crystal  symmetry  functional  result  measured
BaLaCuSe3  Pnma  HSE06 hybrid DFT  calculated minimum vertical gap between the valence and conduction bands 1.66 eV  -
Hg3SnO2F6  P-3m1  HSE06+D3  calculated minimum vertical gap between the valence and conduction bands 3.45 eV; calculated electronic band gap E_g with SOC included 3.30 eV; density 6.75 g/cm3; E_hull (compound itself excluded from the hull) -73 meV atom⁻¹  -
Ca3Al3N5  #2  HSE06 hybrid DFT  calculated minimum vertical gap between the valence and conduction bands 3.96 eV; density 3.11 g/cm3; E_hull (compound itself excluded from the hull) -7 meV atom⁻¹  -
SrTi2O5  #63  HSE06 hybrid DFT  calculated minimum vertical gap between the valence and conduction bands 3.94 eV  -
SrSc2S4  #62  HSE06 hybrid DFT  calculated minimum vertical gap between the valence and conduction bands 2.33 eV  -
Na2PdF5  #15  HSE06 hybrid DFT  calculated minimum vertical gap between the valence and conduction bands 3.28 eV  -
BaCu2S2  #62  HSE06 hybrid DFT  calculated minimum vertical gap between the valence and conduction bands 2.03 eV  band gap = 2.3 eV (α)
Cd3InSbTe3  #160  r2SCAN+rVV10  calculated minimum vertical gap between the valence and conduction bands 0.65 eV  -